Calculated properties

Ag2SSe3SiZn (#9) was studied in r2SCANh (remark: doubtful: it includes the strain energy of another functional's geometry), where its configurational energy relative to the ordered Cm structure containing 67% unlike pairs equals -10.38 meV/atom.
AlBi3Cd3Ga2Te3 (#8) (Cm atomic arrangement with 56% mixed pairs) was studied in PET-MAD-S 1.6 (machine-learned potential), where its configurational energy relative to the ordered Cm structure containing 67% unlike pairs equals -0.257 meV/atom.
HgLi2S3SeSi (#9) was studied in OFR2 (remark: doubtful: it includes the strain energy of another functional's geometry), where its configurational energy relative to the ordered Cm structure containing 67% unlike pairs equals 9.113 meV/atom.
Within vdW-DF2, Li2HgSiSSe3 (P1) (P1 order with 67% unlike pairs) (remark: doubtful: it includes the strain energy of another functional's geometry) is found to have a configurational energy relative to the ordered Cm structure containing 67% unlike pairs of 10.97 meV/atom.